Simulation summary

| Crystal | Case | Method | Remark | Result |
|---|---|---|---|---|
| dissociation of adsorbed HI into adsorbed H and I on Ru(0001) with 11.8 preadsorbed O atoms per nm² | 1.02 nm² cell | harmonic transition-state theory on optB88-vdW//rev-vdW-DF2 | the same calculation in rev-vdW-DF2 missed its lab check on clean surfaces' barriers; the saddle is mainly another motion than the bond's breaking | log10 of the forward rate constant in s⁻¹ (200 °C) 11.0; log10 of the forward rate constant in s⁻¹ (300 °C) 11.4; log10 of the forward rate constant in s⁻¹ (400 °C) 11.7; log10 of the backward rate constant in s⁻¹ (300 °C, per site at unit coverages) 6.5 |
| H abstraction from (CH₃)₃CNH₂* to give CH₃C(CH₂)(CH₃)NH₂* and H* on Mo(110) bearing 1.7 PhEt per nm² | 1.75 nm² cell, PhEt: ethylbenzene | harmonic transition-state theory on RPBE//rev-vdW-DF2 | the layer rearranges into a higher form than its reference, and a lower one may exist; the search may have missed a lower arrangement of the layer; may be too fast, as any rise to the separated fragments isn't counted | log10 of the forward rate constant in s⁻¹ (200 °C) -1.0; log10 of the forward rate constant in s⁻¹ (300 °C) 1.3; log10 of the forward rate constant in s⁻¹ (400 °C) 2.9 |
| elementary step Al(CH₃CH(CH₂)CH₃)(C5H4Et)* -> Al(C5H4Et)* + CH₃CH(CH₂)CH₃* over Al/Ru-terminated RuAl(110) | - | harmonic transition-state theory on optB88-vdW//rev-vdW-DF2 | the same calculation in rev-vdW-DF2 missed its lab check on barriers; an adsorbate's ring lies on the surface, and has nearly left its metal | log10 of the forward rate constant in s⁻¹ (200 °C) 5.8; log10 of the forward rate constant in s⁻¹ (300 °C) 6.9; log10 of the forward rate constant in s⁻¹ (400 °C) 7.7 |
| CHCCH₂O* → CHCCHO* + H* on Co(0001) | - | harmonic transition-state theory on optB88-vdW//rev-vdW-DF2 | the same calculation in rev-vdW-DF2 missed its lab check on barriers | log10 of the forward rate constant in s⁻¹ (200 °C) 7.4; log10 of the forward rate constant in s⁻¹ (300 °C) 8.4; log10 of the forward rate constant in s⁻¹ (400 °C) 9.1; log10 of the backward rate constant in s⁻¹ (300 °C, per site at unit coverages) 6.4 |
| TiCl₂* → TiCl* + Cl* on Si/Ti-terminated Ti₅Si₃(0001) | - | harmonic transition-state theory on RPBE//rev-vdW-DF2 | the program warned about an electronic state | log10 of the forward rate constant in s⁻¹ (200 °C) 8.7; log10 of the forward rate constant in s⁻¹ (300 °C) 9.4; log10 of the forward rate constant in s⁻¹ (400 °C) 9.8; log10 of the backward rate constant in s⁻¹ (300 °C, per site at unit coverages) 6.6 |
| elementary step SiH₃CH₃* → SiH₂CH₃* + H* on the Si termination of tetragonal MoSi₂(112) at 16.9 nm⁻² F precoverage | 1.24 nm² cell | harmonic transition-state theory on rev-vdW-DF2 | this method missed its lab check on clean surfaces' barriers; the surface itself rearranges; the layer has a lower arrangement that the search missed; the layer rearranges into a higher form than its reference, and a lower one may exist; may include a further rebuilding of the surface; only an estimate, as no saddle converged | log10 of the forward rate constant in s⁻¹ (200 °C) -4.8; log10 of the forward rate constant in s⁻¹ (300 °C) -2.0; log10 of the forward rate constant in s⁻¹ (400 °C) -0.1 |
| reaction Al(hfac)I* → Al(hfac)* + I* on Al/Cu-terminated θ-CuAl2(101) | hfac: hexafluoroacetylacetonate | harmonic transition-state theory on r2SCAN+rVV10//rev-vdW-DF2 | the same calculation in rev-vdW-DF2 missed its lab check on barriers | log10 of the forward rate constant in s⁻¹ (200 °C) 10.6; log10 of the forward rate constant in s⁻¹ (300 °C) 11.0; log10 of the forward rate constant in s⁻¹ (400 °C) 11.2; log10 of the backward rate constant in s⁻¹ (300 °C, per site at unit coverages) 10.4 |
| the reaction SiH3N(CH3)2* → N(CH3)2* + SiH3* on Ni/Si-terminated NiSi(111) precovered with 1.9 acac per nm² | 1.54 nm² cell, acac: acetylacetonate | harmonic transition-state theory on r2SCAN+rVV10//rev-vdW-DF2 | the same calculation in rev-vdW-DF2 missed its lab check on clean surfaces' barriers; an adsorbed state may be short-lived; no saddle, and the path may rise further; may be too fast, as any rise to the separated fragments isn't counted | log10 of the forward rate constant in s⁻¹ (200 °C) 4.8; log10 of the forward rate constant in s⁻¹ (300 °C) 5.8; log10 of the forward rate constant in s⁻¹ (400 °C) 6.5 |
| reaction Mo(Cp)* + H* → Mo* + CpH* on Mo/N-terminated β-Mo2N(001) | - | harmonic transition-state theory on optB88-vdW//rev-vdW-DF2 | the same calculation in rev-vdW-DF2 missed its lab check on barriers; a lower minimum lies just before the saddle; only an estimate, as no saddle converged | log10 of the forward rate constant in s⁻¹ (200 °C, per site at unit coverages) -4.8; log10 of the forward rate constant in s⁻¹ (300 °C, per site at unit coverages) -1.8; log10 of the forward rate constant in s⁻¹ (400 °C, per site at unit coverages) 0.4 |
| reaction Rh(acac)(cod)* → Rh(CH3C(O)CHC(CH2)O)(cod)* + H* on Rh(211) | acac: acetylacetonate, cod: 1,5-cyclooctadiene | harmonic transition-state theory on rev-vdW-DF2 | this method missed its lab check on barriers | log10 of the forward rate constant in s⁻¹ (200 °C) 9.7; log10 of the forward rate constant in s⁻¹ (300 °C) 10.2; log10 of the forward rate constant in s⁻¹ (400 °C) 10.6; log10 of the backward rate constant in s⁻¹ (300 °C, per site at unit coverages) 5.2 |
| the reaction AlH3(N(CH3)3)* → AlH2(N(CH3)3)* + H* on Al/Rh-terminated RhAl(110) precovered with 15.8 Al per nm² | 1.01 nm² cell | harmonic transition-state theory on r2SCAN+rVV10//rev-vdW-DF2 | the same calculation in rev-vdW-DF2 missed its lab check on clean surfaces' barriers; the surface itself rearranges; an adsorbed state may be short-lived; the barrier may be too high, as the path starts above the reactants' lowest state; may be too fast, as any rise to the separated fragments isn't counted | log10 of the forward rate constant in s⁻¹ (200 °C) 7.1; log10 of the forward rate constant in s⁻¹ (300 °C) 8.1; log10 of the forward rate constant in s⁻¹ (400 °C) 8.8 |
| AlH₂(hfac)* → AlH₂* + hfac* on the Cu(111) surface | hfac: hexafluoroacetylacetonate | harmonic transition-state theory on rev-vdW-DF2 | this method missed its lab check on barriers; a bond is so stretched that an adsorbate may be little more than its pieces; DFT didn't follow the whole path | log10 of the forward rate constant in s⁻¹ (200 °C) -5.2; log10 of the forward rate constant in s⁻¹ (300 °C) -1.9; log10 of the forward rate constant in s⁻¹ (400 °C) 0.5 |
| cleavage of SiHCl₃* into SiHCl₂* + Cl* on a CoSi₂(111) slab terminated by Si and pre-covered by 1.3 diisopropylacetamidinate per nm² | 1.49 nm² cell, iPr-amd: N,N'-diisopropylacetamidinate | harmonic transition-state theory on rev-vdW-DF2 | this method missed its lab check on clean surfaces' barriers | log10 of the forward rate constant in s⁻¹ (200 °C) 2.1; log10 of the forward rate constant in s⁻¹ (300 °C) 3.8; log10 of the forward rate constant in s⁻¹ (400 °C) 5.0; log10 of the backward rate constant in s⁻¹ (300 °C, per site at unit coverages) -4.4; log10 of the reaction probability per collision from the gas (300 °C, if the layer doesn't block it) -9.0 |
| the reaction AlH3(N(CH3)3)* → AlH3* + N(CH3)3* on Pt(111) | - | harmonic transition-state theory on rev-vdW-DF2 | this method missed its lab check on barriers; the path may rise further; it probably has a faster way to split; only an estimate, as no saddle converged; further bonds break past the saddle | log10 of the forward rate constant in s⁻¹ (200 °C) 8.7; log10 of the forward rate constant in s⁻¹ (300 °C) 9.3; log10 of the forward rate constant in s⁻¹ (400 °C) 9.8; log10 of the backward rate constant in s⁻¹ (300 °C, per site at unit coverages) -15.5; log10 of the reaction probability per collision from the gas (300 °C) -2.0 |
| reaction AlH(N(CH3)2)2* → Al(N(CH3)2)2* + H* on Al-terminated D023-ZrAl3(110) | - | harmonic transition-state theory on rev-vdW-DF2 | this method missed its lab check on barriers | log10 of the forward rate constant in s⁻¹ (200 °C) 10.0; log10 of the forward rate constant in s⁻¹ (300 °C) 10.6; log10 of the forward rate constant in s⁻¹ (400 °C) 11.1; log10 of the backward rate constant in s⁻¹ (300 °C, per site at unit coverages) 11.5; log10 of the reaction probability per collision from the gas (300 °C) 0.0 |
| formation of cyclo[CCCH₂CH₂CCCH₂CH]* and O* from cyclo[C(O)CCH₂CHCCCH₂CH₂]* on the Ir(100) facet | - | harmonic transition-state theory on r2SCAN+rVV10//rev-vdW-DF2 | the same calculation in rev-vdW-DF2 missed its lab check on barriers | log10 of the forward rate constant in s⁻¹ (200 °C) -1.8; log10 of the forward rate constant in s⁻¹ (300 °C) 0.9; log10 of the forward rate constant in s⁻¹ (400 °C) 2.7; log10 of the backward rate constant in s⁻¹ (300 °C, per site at unit coverages) 1.8 |
| elementary step SiH₄* → SiH₃* + H* on the Si-precovered (7.6 per nm²) Si-terminated IrSi(011) surface, axes b < a < c | 1.57 nm² cell | harmonic transition-state theory on optB88-vdW//rev-vdW-DF2 | the same calculation in rev-vdW-DF2 missed its lab check on clean surfaces' barriers | log10 of the forward rate constant in s⁻¹ (200 °C) 8.5; log10 of the forward rate constant in s⁻¹ (300 °C) 9.0; log10 of the forward rate constant in s⁻¹ (400 °C) 9.3; log10 of the backward rate constant in s⁻¹ (300 °C, per site at unit coverages) 2.6; log10 of the reaction probability per collision from the gas (300 °C) -2.0 |
| reaction Ti(N(CH3)2)3(Cp)* → Ti(cyclo[CCHCHCHCH])(N(CH3)2)3* + H* on Si-terminated C54-TiSi2(111) precovered with 3.3 N(CH3)2 per nm² | 1.82 nm² cell | harmonic transition-state theory on optB88-vdW//rev-vdW-DF2 | the same calculation in rev-vdW-DF2 missed its lab check on clean surfaces' barriers; the barrier may be far too high, as the top wasn't joined to the reactant; no saddle, as the path falls straight to the products; may be too fast, as any rise to the separated fragments isn't counted | log10 of the forward rate constant in s⁻¹ (200 °C) -5.6; log10 of the forward rate constant in s⁻¹ (300 °C) -2.5; log10 of the forward rate constant in s⁻¹ (400 °C) -0.3; log10 of the reaction probability per collision from the gas (300 °C, if the layer doesn't block it) -13.0 |
| decomposition of adsorbed Ta(CH₃O)₂(NH₃) to adsorbed Ta(CH₃O)₂(NH₂) and adsorbed H on the nitrogen-terminated (101̄1) face of ε-TaN | - | harmonic transition-state theory on optB88-vdW//rev-vdW-DF2 | the same calculation in rev-vdW-DF2 missed its lab check on barriers | log10 of the forward rate constant in s⁻¹ (200 °C) 6.8; log10 of the forward rate constant in s⁻¹ (300 °C) 7.8; log10 of the forward rate constant in s⁻¹ (400 °C) 8.5; log10 of the backward rate constant in s⁻¹ (300 °C, per site at unit coverages) -4.6 |
| H atom transfer from adsorbed CH₃CH₂CH₃ to the Al-terminated NiAl(100) surface, leaving CH₃CH₂CH₂* | - | harmonic transition-state theory on rev-vdW-DF2 | this method missed its lab check on barriers | log10 of the forward rate constant in s⁻¹ (200 °C) 3.4; log10 of the forward rate constant in s⁻¹ (300 °C) 4.8; log10 of the forward rate constant in s⁻¹ (400 °C) 5.9; log10 of the backward rate constant in s⁻¹ (300 °C, per site at unit coverages) -0.3; log10 of the reaction probability per collision from the gas (300 °C) -7.8 |
| reaction W((CH3)3CN)2(N(CH3)2)2* → W(CH3C(CH2)(CH3)N)((CH3)3CN)(N(CH3)2)2* + H* on Si-terminated tetragonal WSi2(112) | - | harmonic transition-state theory on r2SCAN+rVV10//rev-vdW-DF2 | the same calculation in rev-vdW-DF2 missed its lab check on barriers | log10 of the forward rate constant in s⁻¹ (200 °C) -3.8; log10 of the forward rate constant in s⁻¹ (300 °C) -0.9; log10 of the forward rate constant in s⁻¹ (400 °C) 1.2; log10 of the backward rate constant in s⁻¹ (300 °C, per site at unit coverages) -6.7 |
| reaction ScCp2Cl* → ScCpCl* + (Cp)* on Al/Sc-terminated Al3Sc(111) precovered with 3.4 CH3CH(CH2)CH3 per nm² | 2.03 nm² cell | harmonic transition-state theory on r2SCAN+rVV10//rev-vdW-DF2 | the same calculation in rev-vdW-DF2 missed its lab check on clean surfaces' barriers; DFT didn't follow the whole path; may be too fast, as any rise to the separated fragments isn't counted | log10 of the forward rate constant in s⁻¹ (200 °C) -16.5; log10 of the forward rate constant in s⁻¹ (300 °C) -11.7; log10 of the forward rate constant in s⁻¹ (400 °C) -8.3; log10 of the reaction probability per collision from the gas (300 °C, if the layer doesn't block it) -24.5 |
| SiCl₄* → SiCl₃* + Cl* step on CsCl-type RuSi(110) with Ru/Si termination and a CO precoverage of 6.2 nm⁻² | 0.97 nm² cell | harmonic transition-state theory on optB88-vdW//rev-vdW-DF2 | the same calculation in rev-vdW-DF2 missed its lab check on clean surfaces' barriers; may be too fast, as any rise to the separated fragments isn't counted; DFT didn't follow the whole path | log10 of the forward rate constant in s⁻¹ (200 °C) -0.9; log10 of the forward rate constant in s⁻¹ (300 °C) 1.3; log10 of the forward rate constant in s⁻¹ (400 °C) 2.9; log10 of the reaction probability per collision from the gas (300 °C, if the layer doesn't block it) -9.4 |
| reaction Ni(iPr-amd)2* + H* → Ni(iPr-amd)* + HiPr-amd* on Al-terminated Ni2Al3(10-11) | HiPr-amd: N,N'-diisopropylacetamidine, iPr-amd: N,N'-diisopropylacetamidinate | harmonic transition-state theory on rev-vdW-DF2 | this method missed its lab check on barriers; the barrier may be far too high, as the path may not begin at the reactant's lowest pose | log10 of the forward rate constant in s⁻¹ (200 °C, per site at unit coverages) -4.6; log10 of the forward rate constant in s⁻¹ (300 °C, per site at unit coverages) -1.4; log10 of the forward rate constant in s⁻¹ (400 °C, per site at unit coverages) 0.8; log10 of the backward rate constant in s⁻¹ (300 °C, per site at unit coverages) -6.6 |
| SiH₃CH₃* → SiH₂CH₃* + H* on the Si-terminated NiSi₂(111) surface with 1.7 PF₃/nm² preadsorbed | 1.15 nm² cell | harmonic transition-state theory on rev-vdW-DF2 | this method missed its lab check on clean surfaces' barriers | log10 of the forward rate constant in s⁻¹ (200 °C) 3.4; log10 of the forward rate constant in s⁻¹ (300 °C) 4.8; log10 of the forward rate constant in s⁻¹ (400 °C) 5.8; log10 of the reaction probability per collision from the gas (300 °C, if the layer doesn't block it) -7.1 |
| reaction H2* + Cl* → HCl* + H* on Si-terminated PtSi(011) (axes b < a < c) precovered with 6.3 Cl per nm² | 1.58 nm² cell | harmonic transition-state theory on r2SCAN+rVV10//rev-vdW-DF2 | the same calculation in rev-vdW-DF2 missed its lab check on clean surfaces' barriers; the layer rearranges into a higher form than its reference, and a lower one may exist | log10 of the forward rate constant in s⁻¹ (200 °C, per site at unit coverages) 2.5; log10 of the forward rate constant in s⁻¹ (300 °C, per site at unit coverages) 3.6; log10 of the forward rate constant in s⁻¹ (400 °C, per site at unit coverages) 4.3 |
| the reaction SiH2I2* → SiH2I* + I* on Co/Si-terminated CoSi(100) precovered with 3.4 CO per nm² | 1.17 nm² cell | harmonic transition-state theory on r2SCAN+rVV10//rev-vdW-DF2 | the same calculation in rev-vdW-DF2 missed its lab check on clean surfaces' barriers; an adsorbed state may be short-lived; the slab's lower magnetic state isn't used | log10 of the forward rate constant in s⁻¹ (200 °C) 7.4; log10 of the forward rate constant in s⁻¹ (300 °C) 8.3; log10 of the forward rate constant in s⁻¹ (400 °C) 9.0 |
| AlH(CH₃)₂* → Al(CH₃)₂* + H* on Al/Cu-terminated η2-CuAl(001) (axes b < c < a) | - | harmonic transition-state theory on rev-vdW-DF2 | this method missed its lab check on barriers | log10 of the forward rate constant in s⁻¹ (200 °C) 6.6; log10 of the forward rate constant in s⁻¹ (300 °C) 7.8; log10 of the forward rate constant in s⁻¹ (400 °C) 8.6; log10 of the backward rate constant in s⁻¹ (300 °C, per site at unit coverages) 9.3; log10 of the reaction probability per collision from the gas (300 °C) 0.0 |
| reaction AlCl3* → AlCl2* + Cl* on Al-terminated γ-TiAl(110) precovered with 4.4 N(CH3)2 per nm² | 1.37 nm² cell | harmonic transition-state theory on optB88-vdW//rev-vdW-DF2 | the same calculation in rev-vdW-DF2 missed its lab check on clean surfaces' barriers; the surface itself rearranges; the layer rearranges into a higher form than its reference, and a lower one may exist; the saddle has no imaginary mode on a rigid slab; may be too fast, as any rise to the separated fragments isn't counted | log10 of the forward rate constant in s⁻¹ (200 °C) 7.5; log10 of the forward rate constant in s⁻¹ (300 °C) 8.3; log10 of the forward rate constant in s⁻¹ (400 °C) 8.9 |